DFT results

| Compound | Space group | System | Theory | Remark | Result | experiment |
|---|---|---|---|---|---|---|
| Ni$_4$Li$_3$Ge$_2$ | #164 | - | DFT (r2SCAN) | - | shear modulus 60 GPa; Young's modulus 153 GPa | - |
| ordered Hf$_2$Cd$_{0.5}$Zn$_{0.5}$(110) | #65 | - | DFT (r2SCAN) | - | E$_{surf}$ 1.95 J/m² | - |
| Cs2CdTe2 | Ibam | - | hybrid DFT (HSE06) | - | enthalpy of formation -1.04 eV/atom | - |
| alpha-AlF3 | R-3c | - | DFT (r2SCAN) | - | enthalpy of formation -3.87 eV/atom | formation enthalpy = -1504.1 kJ/mol (hexagonal, 298 K) |
| Mn$_2$Ta$_3$ | #139 | double counting: fixed, bands: r2scan, kelvin: 600 | r²SCAN+DMFT at 600 K with a fixed double counting, paramagnetic, with an assumed rate for phonons | with mostly assumed scattering | DMFT-calculated specific electrical resistance at 600 K 35.3 uOhm cm; paramagnetic-state thermoelectric power at 600 K from dynamical mean-field theory 9 uV/K | - |
| Co$_4$Mn$_3$Ge | #139 | - | r²SCAN+DMFT at 600 K with a fixed double counting, paramagnetic, with an assumed rate for phonons | - | DMFT-calculated specific electrical resistance at 600 K 173 uOhm cm; paramagnetic-state thermoelectric power at 600 K from dynamical mean-field theory 10 uV/K | - |
| ordered Ba$_{0.2}$Sr$_{0.8}$O | #166 | - | r²SCAN+rVV10 | - | net magnetization 0.00 μB/atom | - |
| Sr$_8$Sb$_4$OF$_2$ | #139 | wavelength: 193 | HSE06 with independent particles | - | HSE06 absorption coefficient at 193 nm 97.06 per μm; HSE06 high-frequency dielectric constant in the independent-particle approximation 7.24 | - |
| Zn$_2$HgS$_3$ | #36 | - | r²SCAN+rVV10 with the gap of HSE06, with independent particles | - | largest principal static electronic refractive index n(0) 2.44; oscillator energy in the single-oscillator model of refractive index dispersion 5.8 eV | - |
| Y4Sb3Te | Pmmm | - | r²SCAN+rVV10 | - | spectral width of the transparent region above the lowest plasmon frequency 0.00 eV; width of the spectral range with hyperbolic behavior 0.00 eV; C* value in CIELAB colour space 3; lightness index L* 67; redness (a*) -3; b* component in CIE L*a*b* color space -1 | - |
| Cu$_2$CaO$_4$ | #88 | - | r²SCAN+U | - | mean atomic volume 10.9 Å³ per atom | - |
| Gd$_2$CaO$_4$ | #62 | - | DFT (r2SCAN) | - | enthalpy of formation -3.50 eV/atom | - |